Simulation summary

NdGa3(BO3)4 (R32); r2SCAN meta-GGA (remark: signs depend on the cell's orientation); second-harmonic generation coefficient d11 2.22 pm/V
CuAlS2 (P-4m2); r2SCAN meta-GGA; calculated direct band gap 1.96 eV [lab value: CuAlS2 (chalcopyrite, I-42d): band gap = 3.5 eV (direct)]
Ga2GeO5 (Pnnm), p-type transport; HSE06 + SOC (remark: The holes are so heavy that they may hop rather than move in bands, which the calculation assumes); thermoelectric power at 600 K and a carrier density of 1e+18 cm⁻³ 803 μV/K; thermoelectric power at 600 K and a carrier density of 1e+19 cm⁻³ 604 μV/K; thermoelectric power at 600 K and a carrier density of 1e+20 cm⁻³ 406 μV/K; thermoelectric power at 600 K and a carrier density of 1e+21 cm⁻³ 208 μV/K
Cd3Te2S (P3m1); HSE06 + SOC; thermopower of the undoped material at 600 K assuming DOS-proportional scattering -572 μV/K; thermopower of the undoped material at 900 K assuming DOS-proportional scattering -396 μV/K